hexagonal delafossite YCuO2 was studied in DD-r2SCANH, where its calculated largest energy gap near the Fermi level equals 4.524 eV and its calculated energy separation between the highest filled and lowest empty states equals 4.524 eV. As measured, YCuO2 (phase not stated) has an optical gap of 3.5 eV.
The point defect Sn_Si in chalcopyrite ZnSiAs2 (substitution level 1/8) was studied in TASK, where its strong-absorption edge at α = 10 × 10⁴ cm⁻¹ equals 2.732 eV, its optical reflectance for 589 nm light equals 29.99 %, its real part of the complex refractive index at 589 nm equals 3.421, its extinction coefficient at 589 nm equals 0.013, its real part of the complex refractive index at 193 nm equals 1.839 and its extinction coefficient at 193 nm equals 2.592.
Within HSE06 hybrid DFT, the point defect Ga_In in LaCuIn in P31m, No. 157 (substitution level 1/9) is found to have a density of states within about 0.4 eV of the Fermi energy of 0.514 states/eV per atom.
ordered Cd0.25Hg0.25Zn0.5S0.75Se0.25 in Cm, No. 8 was studied in r2SCAN+D4 (remark: doubtful: it includes the strain energy of another functional's geometry), where its formation energy per atom equals -0.7 eV atom⁻¹.
The (100) surface of BaRuZnP in P4/nmm (7.9 Å film) was studied in DFT (PBEsol), where its γ_surf equals 0.8 J m-2.
The neutral point defect Pd_Mn in MnPd3 in P63/mmc, No. 194 (simulation box of 24 atoms) was studied in r2SCAN meta-GGA, where its density of states within about 0.4 eV of the Fermi energy equals 0.815 states/eV per atom, its spin polarization around the Fermi energy equals -23.81 %, its net spin magnetisation per cell equals 26.4 μB and its largest on-site spin moment equals 4.305 μB.
A neutral Hf vacancy (11-fold site) in Hf6NiSe2 in P31m (27-atom cell) was studied in r2SCAN meta-GGA, where its mean outward NN displacement Δr around the defect equals -0.044 Å and its largest atomic shift in the host crystal equals 0.118 Å.
The neutral point defect V_Au (site 2 of 4) in Au8Cu4Bi in C2/m, No. 12 (26-atom cell, μ_i = μ_i(pure element)) was studied in r2SCAN meta-GGA, where its E_form equals 0.5 eV.